Computed values

## conversion of 5 gaseous Mo(CO)6 and 3/2 gaseous Si2H6 into solid Mo5Si3, 30 gaseous CO and 9/2 gaseous H2
RPBE//rev-vdW-DF2 results
remark: this method missed its lab check, putting depositions too far uphill
electronic contribution to the reaction energy: 19.47 eV
reaction free energy at 200 °C with each gas at 1 bar: -0.79 eV
reaction free energy at 300 °C with each gas at 1 bar: -4.63 eV
reaction free energy at 400 °C with each gas at 1 bar: -8.42 eV

## the reaction Ru(dmpd)2(g) + 1/2 CH3OH(g) → Ru(s) + 2 Hdmpd(g) + 1/2 CO(g), Hdmpd: 2,4-dimethyl-1,3-pentadiene, dmpd: 2,4-dimethylpentadienyl
rev-vdW-DF2 results
remark: this method missed its lab check, putting depositions too far uphill
electronic contribution to the reaction energy: -0.43 eV
reaction free energy at 200 °C with each gas at 1 bar: -1.65 eV
reaction free energy at 300 °C with each gas at 1 bar: -1.90 eV
reaction free energy at 400 °C with each gas at 1 bar: -2.14 eV

## reaction TiI4(g) + 6 SiHCl3(g) → TiSi2(s) + 4 SiCl3I(g) + 6 HCl(g)
rev-vdW-DF2 results
remark: this method missed its lab check, putting depositions too far uphill
electronic contribution to the reaction energy: 4.92 eV
reaction free energy at 200 °C with each gas at 1 bar: 3.14 eV
reaction free energy at 300 °C with each gas at 1 bar: 2.79 eV
reaction free energy at 400 °C with each gas at 1 bar: 2.44 eV

## the reaction Mo(CH2CHCH2)Cp(CO)2(g) + 7 H2(g) → Mo(s) + CH2CCH2(g) + 2 CO(g) + 5 CH4(g)
optB88-vdW//rev-vdW-DF2 results
remark: this method missed its lab check, putting depositions too far uphill
electronic contribution to the reaction energy: -2.31 eV
reaction free energy at 200 °C with each gas at 1 bar: -2.18 eV
reaction free energy at 300 °C with each gas at 1 bar: -2.33 eV
reaction free energy at 400 °C with each gas at 1 bar: -2.45 eV

## reaction MoCl4(g) + 4 SiH2I2(g) → MoSi2(s) + 2 SiCl2(g) + 8 HI(g)
optB88-vdW//rev-vdW-DF2 results
remark: this method missed its lab check, putting depositions too far uphill
electronic contribution to the reaction energy: 4.38 eV
reaction free energy at 200 °C with each gas at 1 bar: 1.07 eV
reaction free energy at 300 °C with each gas at 1 bar: 0.47 eV
reaction free energy at 400 °C with each gas at 1 bar: -0.13 eV

## the reaction 4 Al(CH3CH(CH2)CH3)3(g) + ZrCpCl3(g) → ZrAl3(s) + AlCl3(g) + 8/3 CH3CH(CH3)CH3(g) + 28/3 CH3C(CH2)CH3(g) + 5/3 CH3CCH(g) + 5/2 H2(g)
r²SCAN+rVV10//rev-vdW-DF2 results
remark: this method missed its lab check, putting depositions too far uphill
electronic contribution to the reaction energy: 8.04 eV
reaction free energy at 200 °C with each gas at 1 bar: -1.85 eV
reaction free energy at 300 °C with each gas at 1 bar: -3.68 eV
reaction free energy at 400 °C with each gas at 1 bar: -5.50 eV

## reaction Ni(tmeda)Cl2(g) + 1/2 Si2H6(g) → Ni(s) + tmeda(g) + SiCl2(g) + 3/2 H2(g), tmeda: tetramethylethylenediamine
RPBE//rev-vdW-DF2 results
remark: this method missed its lab check, putting depositions too far uphill
electronic contribution to the reaction energy: 0.18 eV
reaction free energy at 200 °C with each gas at 1 bar: -1.47 eV
reaction free energy at 300 °C with each gas at 1 bar: -1.77 eV
reaction free energy at 400 °C with each gas at 1 bar: -2.07 eV

## the reaction Ni(iPr-dad)2(g) + Al(C2H5)3(g) → NiAl(s) + 2 iPr-dad(g) + 3/2 C2H4(g) + 3/2 C2H6(g), iPr-dad: 1,4-diisopropyl-1,4-diazabutadiene
r²SCAN+rVV10//rev-vdW-DF2 results
remark: this method missed its lab check, putting depositions too far uphill
electronic contribution to the reaction energy: -0.17 eV
reaction free energy at 200 °C with each gas at 1 bar: -2.53 eV
reaction free energy at 300 °C with each gas at 1 bar: -2.99 eV
reaction free energy at 400 °C with each gas at 1 bar: -3.44 eV

## reaction Ir(C2H4)2(acac)(g) + 9/4 CH3OH(g) → Ir(s) + 2 CH2CO(g) + 9/4 CO(g) + 5 CH4(g), acac: acetylacetonate
rev-vdW-DF2 results
remark: this method missed its lab check, putting depositions too far uphill
electronic contribution to the reaction energy: 0.76 eV
reaction free energy at 200 °C with each gas at 1 bar: -4.08 eV
reaction free energy at 300 °C with each gas at 1 bar: -4.96 eV
reaction free energy at 400 °C with each gas at 1 bar: -5.82 eV

## reaction 2 Ni(CH2CHCH2)2(g) + 13/2 [AlH(CH3)2]2(g) → Ni2Al3(s) + 4 Al(CH2CHCH2)(CH3)2(g) + 6 Al(CH3)3(g) + 13/2 H2(g)
r²SCAN+rVV10//rev-vdW-DF2 results
remark: this method missed its lab check, putting depositions too far uphill
electronic contribution to the reaction energy: -0.16 eV
reaction free energy at 200 °C with each gas at 1 bar: -5.96 eV
reaction free energy at 300 °C with each gas at 1 bar: -7.08 eV
reaction free energy at 400 °C with each gas at 1 bar: -8.20 eV

## reaction 2 WOF4(g) + 3/4 Si2H6(g) → W(s) + WO2F2(g) + 3/2 SiF4(g) + 9/4 H2(g)
optB88-vdW//rev-vdW-DF2 results
remark: this method missed its lab check, putting depositions too far uphill
electronic contribution to the reaction energy: -4.27 eV
reaction free energy at 200 °C with each gas at 1 bar: -5.28 eV
reaction free energy at 300 °C with each gas at 1 bar: -5.47 eV
reaction free energy at 400 °C with each gas at 1 bar: -5.67 eV

## reaction Sc(Me-amd)Cp2(g) + 27/5 Al(CH3CH(CH2)CH3)3(g) → Al3Sc(s) + 12/5 AlCp(g) + 81/5 CH3C(CH2)CH3(g) + 2 HCN(g) + 53/5 H2(g), Me-amd: N,N'-dimethylacetamidinate
optB88-vdW//rev-vdW-DF2 results
remark: this method missed its lab check, putting depositions too far uphill
electronic contribution to the reaction energy: 19.93 eV
reaction free energy at 200 °C with each gas at 1 bar: -0.35 eV
reaction free energy at 300 °C with each gas at 1 bar: -3.92 eV
reaction free energy at 400 °C with each gas at 1 bar: -7.50 eV

## reaction ZrCp2Cl2(g) + 17/2 SiH2Cl2(g) → ZrSi2(s) + 13/2 SiCl2(g) + 5 C2H4(g) + 1/2 H2(g) + 6 HCl(g)
rev-vdW-DF2 results
remark: this method missed its lab check, putting depositions too far uphill
electronic contribution to the reaction energy: 15.02 eV
reaction free energy at 200 °C with each gas at 1 bar: 8.75 eV
reaction free energy at 300 °C with each gas at 1 bar: 7.45 eV
reaction free energy at 400 °C with each gas at 1 bar: 6.16 eV

## the reaction CoCp(CO)2(g) + 12 N2O(g) → Co(s) + 7 CO2(g) + 5/2 H2(g) + 12 N2(g)
rev-vdW-DF2 results
remark: this method missed its lab check, putting depositions too far uphill
electronic contribution to the reaction energy: -28.29 eV
reaction free energy at 200 °C with each gas at 1 bar: -34.79 eV
reaction free energy at 300 °C with each gas at 1 bar: -35.95 eV
reaction free energy at 400 °C with each gas at 1 bar: -37.14 eV

## the reaction NiCp(NO)(g) + 2 SiH3N(CH3)2(g) → NiSi2(s) + 2 CH3NCH2(g) + 3/2 C2H2(g) + HCN(g) + CO(g) + 9/2 H2(g)
r²SCAN+rVV10//rev-vdW-DF2 results
remark: this method missed its lab check, putting depositions too far uphill
electronic contribution to the reaction energy: 5.47 eV
reaction free energy at 200 °C with each gas at 1 bar: 0.09 eV
reaction free energy at 300 °C with each gas at 1 bar: -0.87 eV
reaction free energy at 400 °C with each gas at 1 bar: -1.83 eV

## reaction 1/2 [ScCl3]2(g) + 4 SiH4(g) → ScSi(s) + 3 SiH3Cl(g) + 7/2 H2(g)
rev-vdW-DF2 results
remark: this method missed its lab check, putting depositions too far uphill
electronic contribution to the reaction energy: 1.11 eV
reaction free energy at 200 °C with each gas at 1 bar: 0.02 eV
reaction free energy at 300 °C with each gas at 1 bar: -0.18 eV
reaction free energy at 400 °C with each gas at 1 bar: -0.40 eV

## reaction 3 Mo((CH3)3CN)2(N(CH3)2)2(g) + SiHCl3(g) → Mo3Si(s) + 6 CH3C(CH2)CH3(g) + 6 CH3NCH2(g) + 5 H2(g) + 3 N2(g) + 3 HCl(g)
rev-vdW-DF2 results
remark: this method missed its lab check, putting depositions too far uphill
electronic contribution to the reaction energy: 12.88 eV
reaction free energy at 200 °C with each gas at 1 bar: -2.76 eV
reaction free energy at 300 °C with each gas at 1 bar: -5.55 eV
reaction free energy at 400 °C with each gas at 1 bar: -8.34 eV

## the reaction Ti(C6H6)2(g) + 3 SiH2Cl2(g) → TiSi(s) + 2 C6H6(g) + 2 SiHCl3(g) + 2 H2(g)
optB88-vdW//rev-vdW-DF2 results
remark: this method missed its lab check, putting depositions too far uphill
electronic contribution to the reaction energy: -1.60 eV
reaction free energy at 200 °C with each gas at 1 bar: -2.64 eV
reaction free energy at 300 °C with each gas at 1 bar: -2.84 eV
reaction free energy at 400 °C with each gas at 1 bar: -3.04 eV

## the reaction 3/7 Mo5Si3(s) + SiH3CH3(g) → 8/7 MoSi2(s) + MoC(s) + 3 H2(g)
optB88-vdW//rev-vdW-DF2 results
remark: not checked against measurements
electronic contribution to the reaction energy: 0.10 eV
reaction free energy at 200 °C with each gas at 1 bar: -1.09 eV
reaction free energy at 300 °C with each gas at 1 bar: -1.27 eV
reaction free energy at 400 °C with each gas at 1 bar: -1.45 eV

## reaction Cu(P(CH3)3)(acac)(g) + 2 Al(CH3)3(g) → CuAl(s) + Al(acac)(CH3)2(g) + P(CH3)3(g) + 4 CH3(g), acac: acetylacetonate
rev-vdW-DF2 results
remark: this method missed its lab check, putting depositions too far uphill
electronic contribution to the reaction energy: 4.39 eV
reaction free energy at 200 °C with each gas at 1 bar: 2.31 eV
reaction free energy at 300 °C with each gas at 1 bar: 1.95 eV
reaction free energy at 400 °C with each gas at 1 bar: 1.60 eV

## reaction Ni(iPr-amd)2(g) + 5 Al(CH3CH(CH2)CH3)3(g) → NiAl3(s) + 2 Al(CH3CH(CH2)CH3)2(iPr-amd)(g) + 11 CH3C(CH2)CH3(g) + 11/2 H2(g), iPr-amd: N,N'-diisopropylacetamidinate
rev-vdW-DF2 results
remark: this method missed its lab check, putting depositions too far uphill
electronic contribution to the reaction energy: 1.55 eV
reaction free energy at 200 °C with each gas at 1 bar: -8.60 eV
reaction free energy at 300 °C with each gas at 1 bar: -10.39 eV
reaction free energy at 400 °C with each gas at 1 bar: -12.19 eV

## the reaction Pt(CH3)2(cod)(g) + 10 N2H4(g) → Pt(s) + 10 HCN(g) + 9 H2(g) + 10 NH3(g), cod: 1,5-cyclooctadiene
r²SCAN+rVV10//rev-vdW-DF2 results
remark: this method missed its lab check, putting depositions too far uphill
electronic contribution to the reaction energy: 4.33 eV
reaction free energy at 200 °C with each gas at 1 bar: -11.14 eV
reaction free energy at 300 °C with each gas at 1 bar: -13.74 eV
reaction free energy at 400 °C with each gas at 1 bar: -16.36 eV

## reaction 13/5 Ti5Si3(s) + SiCl4(g) → 11/5 Ti5Si4(s) + 2 TiCl2(s)
rev-vdW-DF2 results
remark: not checked against measurements
electronic contribution to the reaction energy: -3.68 eV
reaction free energy at 200 °C with each gas at 1 bar: -2.50 eV
reaction free energy at 300 °C with each gas at 1 bar: -2.27 eV
reaction free energy at 400 °C with each gas at 1 bar: -2.05 eV